Calculated properties

compound	symmetry	case	theory	remark	result
ScSH (11-20)	P-6m2, No. 187	8.7 Å film	HSE06 hybrid DFT	-	vertical distance between the film's topmost and bottommost nuclei 7.297 angstrom; shortest interatomic distance 1.869 angstrom
intermetallic YbAu2 (1 1 0)	I4/mmm, No. 139	7.8 Å film	r2SCAN meta-GGA	-	vertical distance between the film's topmost and bottommost nuclei 5.336 angstrom
TaSmNaKO5 (1 0 0)	P4/nmm, No. 129	8.5 Å film	DFT (PBEsol)	doubtful: the cells may differ in a second way, such as a distortion that only some of them made, so their differences needn't come from the stated change	vertical distance between the film's topmost and bottommost nuclei 9.481 angstrom
ZnCaAsH (11-20)	R-3m, No. 166	4.1 Å film	HSE06 hybrid DFT	-	vertical distance between the film's topmost and bottommost nuclei 2.389 angstrom; shortest interatomic distance 1.675 angstrom